S-decorated O vacancy near the interface of amorphous HfO2 on amorphous In2O3, distance from interface 1 into the amorphous In2O3: 6.5 Å
functional: HISS
remark: one site in one model; not checked against measurements
binding energy Eb referenced to an isolated S atom, positive for a bound state, with the defect charge unchanged at +1: 3.21 eV
binding energy Eb referenced to an isolated S atom, positive for a bound state, with the defect charge unchanged at 0: 5.05 eV

an O vacancy with added S near the interface of amorphous La2O3 on amorphous SiO2, 0.5 Å into the amorphous La2O3 from interface 1
functional: hybrid DFT (HSE06)
remark: one site in one model; includes a wider rearrangement of the stack; its depth differs with its charge; not checked against measurements
dissociation energy for release of a free S atom, EF = E_CBM of a-La2O3: 6.44 eV

S-decorated O vacancy near the interface of amorphous HfO2 on amorphous SiO2, distance from interface 1 into the amorphous HfO2: 0.3 Å
functional: DFT (r2SCAN)
remark: one site in one model; a lower structure may be missing; includes a wider rearrangement of the stack; not checked against measurements
binding energy Eb referenced to an isolated S atom, positive for a bound state, with the defect charge unchanged at +2: 1.87 eV

V_N–S pair near the SiO2/GaN heterointerface on the polar faces, 1.3 Å deep in GaN, interface 1, Ga-face (0001) GaN/SiO2
functional: DFT (r2SCAN)
remark: one site in one model; the defect moves or rebonds away from this site; not checked against measurements
binding energy Eb referenced to an isolated S atom, positive for a bound state, with the defect charge unchanged at +1: 5.15 eV